Within r2SCAN+U, Cs₄F₁₀Ni₃ (No. 64) is found to have a formation energy of -2.67 eV/atom.
Within r²SCAN, Nb₅V (No. 12) is found to have a states at the Fermi level per eV per atom of its element (Nb 4d) of 1.00 and a states at the Fermi level per eV per atom of its element (V 3d) of 1.01.
Within r2SCAN+rVV10, Ag₃AsF₆I₂ (No. 12) is found to have an electron mass (at 36° from the normal to the ab plane) of 0.36 m_e, an electron mass (along b) of 0.38 m_e and an electron mass (at 17° from [10−1]) of 0.46 m_e.
P₂S₆TlY (No. 4) was studied in r²SCAN, where its electrons per atom (filled shells, Tl 6s) equals 2.0, its band centre from the valence band top (filled shells, Tl 6s) equals -3.66 eV, its electrons per atom (filled shells, Tl 6p) equals 0.8, its electrons per atom (filled shells, Y 4d) equals 1.7, its electrons per atom (filled shells, P 3p) equals 2.9 and its electrons per atom (filled shells, S 3p) equals 4.6.